Calculated properties

(101) surface of α-cristobalite SiO₂ with 4.9 OCH₃ groups per nm², band of the symmetric C-H stretch of CH3 bonded to O (8 modes per cell), supercell cross-section 1.6 nm²
functional: r²SCAN+rVV10
remark: such values missed their lab check in r2SCAN+rVV10
mean harmonic wavenumber weighted by IR intensity: 3001 cm^-1
anharmonic vibrational frequency in the Morse approximation: 2872 cm^-1
harmonic band position after H → D exchange: 2150 cm^-1

(100) facet of δ-ZnCl₂, ligand transfer Cl* + H(Me2amd) → Me2amd* + HCl (Me2amd = N,N'-dimethylacetamidinate), which hands Me2amd to a top Zn atom (originally bonded to 4 Cl), 1.82 nm^2 surface supercell
functional: ωB97M-V//r²SCAN+rVV10
remark: not checked against measurements
E_ads of the reactant prior to reaction (more negative = stronger binding): -1.17 eV
ΔE (separated reactants → separated products, most stable surface structure found): 0.25 eV

molybdenum (Mo) (space group Im-3m), freestanding (110) thin film (t = 1.12 nm), slab of 5 atomic layers, ordered Cl adlayer (7.1 atoms/nm²) on the top surface
functional: DFT-r2SCAN
density of states at the Fermi energy per conductor atom: 0.598 states/(eV atom)

iridium (Ir) (space group Fm-3m), glide on (110) with slip vector 1/2[1-10]
functional: RPBE on r²SCAN geometries
remark: not checked against measurements
unstable stacking fault energy γ_usf with relaxation only normal to the slip plane: 1289 mJ/m²

a-Ga-Zn-O (cation ratio Ga:Zn = 5:1), Zn atom (bonded to 4 O; 3.56 Å from the defect) at an O vacancy (charge 0; the missing O was bonded to 3 Ga; nearest metals Ga at 1.5 Å, Ga at 1.9 Å, Ga at 2.5 Å, Ga at 3.1 Å and Ga at 3.5 Å)
functional: HSE06 on r²SCAN geometries
remark: such values missed their lab check; a learned potential made the glass; the sign means little, as η is near 1
nuclear quadrupole coupling constant C_Q of ⁶⁷Zn: -25.0 MHz

a-InGaZnO₄ model prepared by cooling at 270 K/ps, In atom (bonded to 6 O at 2.08 to 2.36 Å), undefected host, quenched structure no. 7
functional: DFT-r2SCAN
remark: such values missed their lab check, which had only other elements; a learned potential made the glass; the sign means little, as η is near 1
C_Q(¹¹⁵In): 185 MHz
EFG tensor asymmetry: 0.94

Nb(NH₂)₂ + O channel of gas-phase NbO(NH₂)₂ dissociation
functional: r²SCAN-D4//ωB97X-D3(BJ)
remark: not checked against measurements
BDE at 0 K: 7.91 eV

monoclinic hafnium dioxide, Ruᵢ, spin-polarized, total moment 1 μB at charge state +3 and 2 μB at charge state +2
functional: HISS
remark: a lower electronic state was found; the spin is unsure; such values missed their lab check
relaxation energy in charge state +3, from the equilibrium geometry of charge state +2: 1.52 eV
Huang–Rhys factor S for relaxation in charge state +3 from the geometry of charge state +2: 41
effective vibrational quantum ħΩ at charge +3 along the generalized coordinate Q between charge states +3 and +2: 32 meV
relaxation energy in charge state +2, from the equilibrium geometry of charge state +3: 2.39 eV
Huang–Rhys factor S for relaxation in charge state +2 from the geometry of charge state +3: 58
effective vibrational quantum ħΩ at charge +2 along the generalized coordinate Q between charge states +3 and +2: 39 meV

silicon (Si), Cu_Si, global-minimum configuration found for each charge state
functional: DFT-r2SCAN
remark: the spin is unsure
lowest principal elastic dipole moment at charge 0 (positive sign: defect expands the lattice): -8.7 eV
intermediate principal elastic dipole component, charge 0 (sign convention: positive = expansive): -2.6 eV
highest principal component of the elastic dipole tensor, P_max (charge state 0, positive for expansion of the host): 4.5 eV

amorphous In-Ga-Zn oxide (In:Ga:Zn = 5:1:6), O atom (bonded to 1 In and 3 Zn; 3.94 Å from the defect) at interstitial H (charge +1; as a hydroxyl; nearest metals Zn at 2.5 Å, In at 2.6 Å, In at 2.7 Å, In at 3.1 Å and Ga at 3.2 Å)
functional: DFT-r2SCAN
remark: not checked against measurements; a learned potential made the glass; without the cell's charged background, about 0.2 eV higher per unit of positive charge; with the core hole its sign may differ
O 1s binding energy shift without final-state effects, relative to the O average in the defect-free film: -0.08 eV
initial-state ΔBE(O 1s) vs. the same atom without the defect: 0.10 eV

a-SiCN:H with 39 at.% H (modeled as Si₃₆N₂₂C₂₈H₅₄), reaction Si-N + HCl → Si-Cl + H-N of one molecule with one Si-N bond, at one 1.79 Å bond picked for a low product and as typical, with the attacked Si bonded to 4 N, and the leaving N to 3 Si at angles of 112° and 127° to the bond
functional: transition-state theory on r²SCAN+rVV10
remark: not checked against measurements; the glass is a bond-switching model; the highest of 3 saddles; a higher saddle may lie on the way; no tunnelling or back reaction
log₁₀(k_0/s⁻¹) at 25 °C, with the zero-point term absorbed into the prefactor k_0: 11.8
log₁₀ k (k in s⁻¹, from the reactant complex, 400 °C): 5.3
reaction rate per bond at 400 °C in equilibrium with a gas reservoir at 1 bar (log10 of the value in s⁻¹): 2.2
log₁₀(k_0/s⁻¹) at 400 °C, with the zero-point term absorbed into the prefactor k_0: 11.3
log₁₀ k (k in s⁻¹, from the reactant complex, 900 °C): 7.7
reaction rate per bond at 900 °C in equilibrium with a gas reservoir at 1 bar (log10 of the value in s⁻¹): 3.8

osmium (Os) (space group P6₃/mmc), freestanding (10-10) thin film (t = 0.71 nm), 6 atomic layers, both surfaces Os-terminated and cleaved 0.79 Å above the next layer, T = 300 K, transport along [1-210]
functional: PBEsol on rescaled r²SCAN geometries
remark: not checked against measurements; functionals differ widely on its moments
G_ball/W: 16.1 G₀/nm
ballistic conductance per unit cross-sectional area: 1.75 ×10¹⁵ S/m²
ballistic conductance per area normalized to the bulk value: 1.48
conductivity ratio σ/σ_bulk assuming equal, constant relaxation times: 0.963

gaseous ZnH(OtBu), name: (tert-butoxo)hydridozinc
functional: binary-encounter-Bethe (BEB) theory on Hartree-Fock orbitals with an ωB97M-V threshold
remark: not checked against measurements
total EI cross section (70 eV): 15.0 Å²
total EI cross section (100 eV): 14.9 Å²
total EI cross section (200 eV): 12.3 Å²
total EI cross section (500 eV): 7.61 Å²
total EI cross section (1000 eV): 4.75 Å²

gas-phase reaction AlCl2(NEt2) → AlHCl2 + EtN=CHMe
functional: transition-state theory on ωB97M-V//PBE0-D3(BJ)
remark: not checked against measurements; the saddle lies below the separated products
log10 of the first-order rate coefficient at the high-pressure limit, in s⁻¹, at 200 °C: -2.7
log10 of the first-order rate coefficient at the high-pressure limit, in s⁻¹, at 300 °C: 0.1
log10 of the first-order rate coefficient at the high-pressure limit, in s⁻¹, at 400 °C: 2.1

surface reaction COH(ads) → OH(ads) + C(ads) on oxygen-covered Ru(0001) (9.8 O atoms/nm²), cell cross-section 1.02 nm^2
functional: harmonic transition-state theory on r²SCAN+rVV10//rev-vdW-DF2
remark: the same calculation in rev-vdW-DF2 missed its lab check on clean surfaces' barriers; the barrier may be too high, as the path starts above the reactants' lowest state
log10 of the forward rate constant in s⁻¹ at 200 °C: -9.7
log10 of the forward rate constant in s⁻¹ at 300 °C: -5.7
log10 of the forward rate constant in s⁻¹ at 400 °C: -2.9
300 °C reverse rate constant per site at unit coverages, log10(k/s⁻¹): 2.3

gas-phase reaction Zr(NMe2)2 → Zr(NMe2) + NMe2
functional: a collision-limit estimate on CCSD(T)//PBE0-D3(BJ)
remark: not checked against measurements; a ground state's spin is unsure
upper bound on log10(k∞/s⁻¹) at 200 °C: -22.4
upper bound on log10(k∞/s⁻¹) at 300 °C: -15.1
upper bound on log10(k∞/s⁻¹) at 400 °C: -9.9

gaseous Fe(CO)(NO)2, name: carbonyldinitrosyliron
functional: ωB97X-D3(BJ)
stockholder (Hirshfeld) charge on Fe: 0.26 e
Hirshfeld (stockholder) charge of bound CO: 0.07 e
Hirshfeld charge on each nitrosyl ligand: -0.16 e

gas-phase DI process e⁻ + P(CF₃)₃ → P(CF₃)₂⁺ + CF₃ + 2e⁻ accompanied by isomerization of the fragment ion
functional: PBE0-D3(BJ)//ωB97X-D3(BJ)
remark: not checked against measurements
thermochemical threshold E_th(0 K): 11.34 eV

gaseous NbO2(OH), name: hydroxodioxoniobium
functional: B2GP-PLYP-D3(BJ)//ωB97X-D3(BJ)
remark: not checked against measurements
adiabatic ionization potential: 10.26 eV
vertical electron affinity: 1.71 eV
adiabatic electron affinity: 1.92 eV
first VDE of the corresponding monoanion: 1.96 eV

ruthenium incorporated at one Si lattice site 3.0 Å beneath the NiSi₂(111) surface (Si-terminated), Ru moves off-site on relaxation
functional: r²SCAN+rVV10 on rescaled rev-vdW-DF2 geometries
remark: the same calculation in rev-vdW-DF2 missed its lab check on pure metals
substitutional formation energy E_form (Ru supplied by solid ruthenium, Si removed to solid silicon): 0.44 eV
seg. energy (ref. like site at depth 4.6 Å, negative favors this site): 0.16 eV

Pb-doped monoclinic HfO₂ (P21/c) with Pb on 9.38% of cation sites and charge-compensating vacancies on 4.69% of O sites, zero stress, one Hf₂₉Pb₃O₆₁ special quasirandom structure (SQS)
functional: r²SCAN+rVV10
remark: not checked against measurements
bulk modulus (Voigt–Reuss–Hill average): 148 GPa
Hill shear modulus, G_H: 86 GPa

initially bare C-type (bixbyite) In₂O₃(111) after HF adsorption to a surface coverage of 0.6 per square nanometer, 1.78 nm^2 surface supercell
functional: r²SCAN+rVV10
mean Bader charge of added H bonded to 1 O: 0.59 e
r(H-O), average bond length for added H atoms bonded to 1 O: 0.964 angstrom

gas-phase dissociation MoPhF5⁺ (rearranged) → MoF5 + Ph⁺
functional: ωB97M-V//ωB97X-D3(BJ)
remark: not checked against measurements
dissociation energy at 0 K: 1.51 eV

gaseous SnF4(C2H4)
functional: PBE0-D3(BJ)
μ: 4.24 D
HOMO eigenvalue: -9.58 eV
calculated frontier orbital energy gap: 6.75 eV
ZPVE: 161.4 kJ/mol
standard molar entropy at 298 K: 422 J/(mol K)
ω of the strongest IR band (harmonic): 660 cm^-1